First-principles data

YCo₂SiAs (Fmm2) by PET-OMat-S (machine-learned potential) => volume per atom 15.2 Å3/atom
Sc₂Sb (P4/nmm) by HSEsol => computed band gap 0.00 eV